Calculated properties

[r2SCAN] MgRa2TeO6 in Fm-3m: tellurium 5s occupation number per atom = 0.7, mean energy of the filled tellurium 5s states measured from the valence band edge = -9.21 eV, tellurium 5p occupation number per atom = 1.3, mean energy of the filled tellurium 5p states measured from the valence band edge = -4.92 eV, oxygen 2p occupation number per atom = 5.3, mean energy of the filled oxygen 2p states measured from the valence band edge = -1.77 eV
[r2SCAN+rVV10] BaPd2BiSb in P21/m: bismuth 6p occupation number per atom = 3.5, Bi 6p-band center vs. EF (occupied states) = -3.00 eV, antimony 5s occupation number per atom = 1.7, Sb 5s-band center vs. EF (occupied states) = -9.66 eV, antimony 5p occupation number per atom = 3.8, Sb 5p-band center vs. EF (occupied states) = -3.00 eV
[r2SCAN] Au3AgY in P21/m: optical reflectivity R at 450 nm = 48 %, optical reflectivity R at 550 nm = 57 %, optical reflectivity R at 633 nm = 60 %, optical reflectivity R at 650 nm = 62 %
[r2SCAN] ZnPt3Mg2 in Cmmm: optical dielectric constant (real part, 633 nm) = -8.2, imaginary part of the dielectric function at 633 nm = 16